DFT-HSE06 gives FeRhCo2 (I-4m2, #119) a magnetic moment per atom of 2.0 μB per atom.
DFT-HSE06 predicts that neutral lithium at an interstitial site (Li_{i}) in AgCd3PS6 (Cc, #9) (calculated in a cell of 44 atoms) has a calculated widest DOS gap near the Fermi level EF of 2.374 eV and a calculated energy gap between occupied and unoccupied states of 0.000 eV.
HSE06+D3(BJ) gives neutral antisite lithium on the tellurium sublattice (Li_{Te}) in Li3HTeO4 (P2_1/m, #11) (36-atom cell, chemical potentials of the pure elements) (remark: doubtful: it includes the strain energy of another functional's geometry) an energy of formation of 5.5 eV.
DFT (LDA) predicts that cobalt-site copper (Cu_{Co}) in Y2CoZn (Fm-3m, #225) (substitution level 1/8) (remark: doubtful: it includes the strain energy of another functional's geometry) has a ΔE_sub of -0.5 eV.
DFT-HSE06 gives a neutral missing scandium atom (v_{Sc}) (site 1 of 2) in Sc3Hf2ZrN6 (C2/m, #12) (36-atom cell, chemical potentials of the pure elements) (remark: doubtful: it includes the strain energy of another functional's geometry) an energy of formation of 3.8 eV.
DFT-PBEsol gives a neutral Ga interstitial in Ca2ZnGa4Al3 (P-4m2) (30-atom cell) a near-Fermi-level density of states (DOS, window half-width ≈ 0.4 eV) of 0.296 states/eV per atom.
DFT-r2SCAN gives the (11-20) SrRuGe3 surface (P6_3/mmc, #194) (6.1 Å thick) a workfunction of 4.3 eV.
AM05 predicts that a 2D form of PtTa2S2Se4 has a near-Fermi-level density of states (DOS, window half-width ≈ 0.4 eV) of 0.147 states/eV per atom.
DFT-HSE06 gives a neutral missing tin atom (v_{Sn}) in PtPdSn4 (P4/mmm, #123) (calculated in a cell of 24 atoms) a near-Fermi-level density of states (DOS, window half-width ≈ 0.4 eV) of 0.336 states/eV per atom.
DFT-HSE06 predicts that the (100) LaPdAgSn2 surface (P4/nmm, #129) (4.6 Å thick) has a near-Fermi-level density of states (DOS, window half-width ≈ 0.2 eV) of 0.569 states/eV per atom.
DFT-PBEsol gives a neutral missing chromium atom (v_{Cr}) (site 1 of 2) in MgFeCr4O8 (Imm2, #44) (28-atom cell, chemical potentials of the pure elements) an energy of formation of 2.3 eV.
DFT-r2SCAN gives Ca2VIr3 (P6_3/mmc, #194) a cell length a of 5.535 angstrom and a lattice constant c of 7.918 angstrom.
r²SCAN+rVV10 gives a neutral Mn-on-Rh antisite in ZrMnRh2 (Fm-3m) (32-atom cell) a near-Fermi-level density of states (DOS, window half-width ≈ 0.4 eV) of 0.471 states/eV per atom, a spin polarization near EF of -9.97 %, a net magnetic moment of the simulation cell (spin only) of 41.52 μB and a largest local spin magnetic moment μ_spin of 4.178 μB.
DFT-HSE06 predicts that aluminum-site silicon (Si_{Al}) (site 3 of 3) in GaAl6N7 (Imm2, #44) (x_Si = 16.7%) has a calculated widest DOS gap near the Fermi level EF of 3.797 eV and a calculated energy gap between occupied and unoccupied states of 0.000 eV.
DFT-HSE06 gives the (010) Sc2S3 surface (C2/c, #15) (16.3 Å thick) a nearest-neighbor distance averaged over all atoms of 2.492 angstrom, a slab thickness d between the centres of the outermost atoms of 14.59 angstrom and a separation of the closest pair of atoms of 2.399 angstrom.
r²SCAN+D3(BJ)-ATM predicts that the (11-20) surface of BaMoF6 (R-3m) (11.2 Å film) has an ionisation energy of 5.5 eV.